When NbV3Ir4 (I4/mmm) is calculated with PET-OMAD-S (machine-learned potential), the elastic Debye temperature is 374.8 K.

We ran r²SCAN on Cs3Bi3S3TeSe2 (Cm) and found that its elastic Debye temperature is 184.0 K.

When NaCu3ZrTeSeS2 (Cm, #8) is calculated with r²SCAN, the elastic Debye temperature is 250.4 K.

When CuAg3Al3 (R3, #146) is calculated with r²SCAN, the elastic Debye temperature is 290.4 K.

We ran r²SCAN on Ba2Ga2Al2Se7S (Cm, #8) and found that its elastic Debye temperature is 217.3 K.

We ran MACE-MPA-0 (machine-learned potential) on Hg4Mg8Te7SSe4 (P3m1) and found that its elastic Debye temperature is 179.0 K.

We ran GGA-PBEsol on Cs4RhO4 (C2/m) and found that its elastic Debye temperature is 170.1 K.

We ran r²SCAN on V2FeGa (Ama2) and found that its elastic Debye temperature is 536.9 K.

We ran GGA-PBEsol on Ca2Pt2In (C2/c, #15) and found that its elastic Debye temperature is 226.2 K.

When Ni4Co2AuIn3 (Pm, #6) is calculated with MACE-MPA-0 (machine-learned potential), the elastic Debye temperature is 226.5 K.

When MnV4PtC2 (Immm, #71) is calculated with MACE-MPA-0 (machine-learned potential), the elastic Debye temperature is 442.9 K.

We ran PET-OMat-S (machine-learned potential) on PtCoAl3 (P2_1/m, #11) and found that its elastic Debye temperature is 408.4 K.

When Cd4AlGa3As4S4 (R3m) is calculated with SevenNet-0 (machine-learned potential), the elastic Debye temperature is 216.3 K.

When Ag2CdSnS2Se2 (P1, #1) is calculated with PET-OMAD-S (machine-learned potential), the elastic Debye temperature is 179.1 K.

We ran PBEsol+D3(BJ) on Ca3PClI2 (P4/mmm) and found that its elastic Debye temperature is 285.4 K.

When Ba4ZnCuH12 (Cmmm, #65) is calculated with MACE-MPA-0 (machine-learned potential), the elastic Debye temperature is 311.8 K.

We ran GGA-PBEsol on Na2HOBr (P2_1/m, #11) and found that its elastic Debye temperature is 264.8 K.

We ran r²SCAN on CaMgF4 (I4_1md, #109) and found that its elastic Debye temperature is 411.9 K.

We ran r²SCAN on RhPtAl2 (P4/mmm, #123) and found that its elastic Debye temperature is 421.2 K.

When Cs2PtIClBr2 (Pm, #6) is calculated with HSE, the elastic Debye temperature is 101.0 K.

We ran GGA-PBEsol on Zr6C5O (C2/m, #12) and found that its elastic Debye temperature is 710.9 K.

We ran GGA-PBEsol on MnIrSi2 (C2/m, #12) and found that its elastic Debye temperature is 468.7 K.

We ran MACE-MPA-0 (machine-learned potential) on Ti6CoNi5 (C2/m) and found that its elastic Debye temperature is 334.6 K.

We ran SevenNet-0 (machine-learned potential) on ThZr2O6 (C2/m, #12) and found that its elastic Debye temperature is 385.7 K.

When Sn5CdTe5Se (Cm) is calculated with PET-MAD-S 1.6 (machine-learned potential), the elastic Debye temperature is 139.8 K.

We ran PET-OMat-S (machine-learned potential) on PdGeSe (Pca2_1, #29) and found that its elastic Debye temperature is 285.4 K.

When Ni6AuZn5 (P2/m, #10) is calculated with GGA-PBEsol, the elastic Debye temperature is 362.2 K.

When Ti12CuNi3 (I4/mmm, #139) is calculated with EAM (force field), the elastic Debye temperature is 344.3 K.

When CaAuZn2Ga (Fmm2, #42) is calculated with GGA-PBEsol, the elastic Debye temperature is 191.9 K.

When Y6Zn5Al (Cmmm, #65) is calculated with GGA-PBEsol, the elastic Debye temperature is 304.9 K.

When MgScGaSe4 (P222, #16) is calculated with HSE, the elastic Debye temperature is 198.8 K.

When BaIrCu (C2/m, #12) is calculated with GGA-PBEsol, the elastic Debye temperature is 194.2 K.